DFT results

compound; space group; system; theory; average displacement of first-nearest-neighbor atoms away from the defect site [angstrom]; largest displacement magnitude among host-lattice atoms [angstrom]
CsSnF3; Pnma; neutral Cs vacancy, 40-atom cell; r²SCAN; 0.139; 0.676
Bi1 Ca2 Mg1 Sb1; Cmc2_1; neutral vacancy on the Sb sublattice (V(Sb)), 30-atom cell; r²SCAN; -0.018; 0.443
Mn1 O8 Rh2 Te1; P2/m; neutral vacancy on the O sublattice (V(O)) (next to 1 Mn, 1 Rh and 1 Te), 24-atom cell; r²SCAN; 0.004; 0.214
Na2LiTlCl6; R3; neutral Li-on-Tl antisite, 40-atom cell; r²SCAN; -0.132; 0.939
Al4 Fe5 Si1; P4/mmm; neutral antisite Fe on the Al sublattice (Fe(Al)) (14-fold site), 40-atom cell; GGA-PBEsol; -0.029; 0.056
Hf4 S1 Se9 Ta1; P1; neutral vacancy on the Se sublattice (V(Se)) (site 5 of 9), 30-atom cell; r2SCAN+D3(BJ); 0.325; 0.453
ordered Zr0.5Ti0.5GeO4; Cm; neutral vacancy on the O sublattice (V(O)) (site 8 of 8), 36-atom cell; GGA-PBEsol; 0.039; 0.174
Ag1 La2 Ni4 Si3; P-4m2; neutral antisite Si on the Ni sublattice (Si(Ni)) (site 2 of 3), 30-atom cell; r²SCAN; 0.102; 0.123
Nb1 Ti2 Zn1; P4/mmm; neutral vacancy on the Ti sublattice (V(Ti)), 32-atom cell; r²SCAN; -0.033; 0.122
Ag1 Cl6 Cs2 Lu1; Fm-3m; neutral antisite Ag on the Cs sublattice (Ag(Cs)), 40-atom cell; r²SCAN; -0.013; 0.820
Cu1 Nb5 Pt4; P4/mmm; neutral antisite Pt on the Cu sublattice (Pt(Cu)), 40-atom cell; r²SCAN; 0.023; 0.042
RbGeO6I; P312; neutral O vacancy, 27-atom cell; r²SCAN; 0.100; 0.429